Calculated properties

Formula, Space group, Method, Strongest IR peak position [cm-1], Absolute infrared intensity of the most intense band [km/mol], sum of IR intensities [km/mol], Highest polar longitudinal optical phonon frequency [cm-1], expt.
Ga2Te2Se, "Cc, no. 9", r2SCAN+rVV10 and r2SCAN, 221, 127, 882, 258, -
Tb2Se3, "Pnma, no. 62", r2SCAN, 154, 348, 1359, 211, -
Y6WO12, R-3, r2SCAN, 327, 4943, 20180, 698, -
HfTi2Ni4Sb4, "I-42m, no. 121", r2SCAN, 259, 1119, 3359, 288, -
AlNb3(PO4)6, "R3, no. 146", r2SCAN, 911, 13157, 52274, 1328, -
ScSnNbO6, "P42nm, no. 102", r2SCAN, 328, 3918, 12922, 785, -
BaCaGe, "Pnma, no. 62", r2SCAN, 79, 192, 1009, 193, -
TaNbVO6, "P-31c, no. 163", r2SCAN+U and HSE06, 562, 2955, 17465, 782, -
AlNb3(AsO4)6, "R3, no. 146", r2SCAN, 758, 9373, 43709, 1050, -
CaIn2As2, "P63/mmc, no. 194", r2SCAN+rVV10 and r2SCAN, 189, 1086, 1763, 233, -
AlSbSe3, "Cmc21, no. 36", r2SCAN+rVV10 and r2SCAN, 407, 520, 1895, 438, -
YInS3, P21/m, r2SCAN+rVV10 and r2SCAN, 188, 495, 2390, 409, -
alpha-GdB3O6, -, r2SCAN and HSE06, 1420, 2410, 10071, 1580, -
MgTe, "R3m, no. 160", r2SCAN+rVV10 and r2SCAN, 243, 326, 523, 292, "MgTe (phase not stated): zone-centre LO phonon 292 cm⁻¹ (300 K, Raman spectroscopy)"
Ba2AgInO4, "P4/mmm, no. 123", r2SCAN, 305, 1082, 4877, 691, -
Ca2CuO2Cl2, "I4/mmm, no. 139", r2SCAN and HSE06, 630, 986, 3103, 684, -
LiMnVF6, "P42nm, no. 102", PBEsol+U, 458, 956, 2959, 604, -
Sm3Au3Sb4, "I-43d, no. 220", r2SCAN+rVV10 and r2SCAN, 126, 365, 998, 163, -
CuRuF6, "P-1, no. 2", PBEsol+U, 536, 723, 2524, 695, -
cubic Na3Sb, Fm-3m, r2SCAN+rVV10 and r2SCAN, 89, 574, 648, 180, -
ZnNi9O10, "P-1, no. 2", r2SCAN+U and HSE06, 369, 3159, 11274, 591, -
FePdF6, "R-3, no. 148", r2SCAN+U and HSE06, 504, 1525, 3372, 646, -
SmZrF7, "P21, no. 4", r2SCAN, 493, 778, 3537, 635, -
Zn3(VO)2(PO4)4, "Fmm2, no. 42", r2SCAN, 903, 5236, 26331, 1354, -
Hf2NiRuSb2, "I-42d, no. 122", r2SCAN, 213, 1009, 2165, 254, -
Zn2CrF6, "P21/c, no. 14", r2SCAN+U and HSE06, 368, 380, 1993, 558, -
Ni2MnF6, P-31m, r2SCAN+U and HSE06, 380, 1014, 1987, 517, -
K2Sm2IrO7, "R-3c, no. 167", r2SCAN and HSE06, 384, 2737, 9740, 692, -
CrWO4, "Cmmm, no. 65", PBEsol+U, 549, 2330, 7515, 790, -
SmTiO3Cl, "C2/m, no. 12", r2SCAN, 227, 1016, 6781, 807, -
Ba2ZrMoO6, I4/mmm, r2SCAN+U and HSE06, 505, 3706, 14233, 714, -
BaAg2GeSe2S2, C2, r2SCAN+rVV10 and r2SCAN, 379, 353, 1602, 398, -